Computed values

* Al self-interstitial diffusion along the Σ3 (111)[1-10] symmetric tilt GB in CsCl-type IrAl: r2SCAN (remark: not checked against measurements; the defect's lowest form includes an antisite, and might come apart) segregation energy relative to the same defect in bulk IrAl (negative = favourable) -8.38 eV
* diffusion of the Ir vacancy along the coincidence interface of IrAl(110) with Ta-terminated WC-type TaN(0001), matched at 9:16 surface cells, rotated by 5.9°, TaN strained by -0.4% and -4.2%: r2SCAN (remark: this method missed its lab check; an idealized interface) segregation energy relative to the same defect in bulk IrAl (negative = favourable) 0.89 eV